Simulation summary

crystal  symmetry  theory  rise of the highest Raman-active line for 1% of linear compression [cm⁻¹]
MgSnTe$_{2}$  P6$_{3}$mc, No. 186  r²SCAN+rVV10  8.70
CoGe  Pnma  r²SCAN  14.5
TcGa2Sn  P42/mnm  r²SCAN+rVV10  18.5
Ta$_{6}$Si$_{5}$  Ibam, No. 72  r²SCAN  20.6
ThBeSi  P6$_{3}$/mmc, No. 194  r²SCAN  24.0
B31 nickel monosilicide  -  r²SCAN  17.7
NiGaGe  F-43m, No. 216  r²SCAN  15.4
Ru4BeSi2  Pnma  r²SCAN  29.4
Be$_{2}$Mn$_{2}$Al$_{3}$Rh$_{5}$Se$_{16}$  P2/m, No. 10  r²SCAN  28.0